Calculated properties

[PBEsol on HSE06 geometries] Si, F_i-Pt_Si complex, charge 0, spin 1/2, about Cs symmetry, nucleus: Pt with 4 Si at 2.25 to 2.35 Å, part of the defect and with the most spin (remark: transition-metal guests' couplings missed their lab check; not a gapped ground state in this method; sensitive to the k-mesh; much of the isotropic part may be the PAW potential's error; the orbital term is left out, and may be large): isotropic ¹⁹⁵Pt hyperfine coupling a = -117 MHz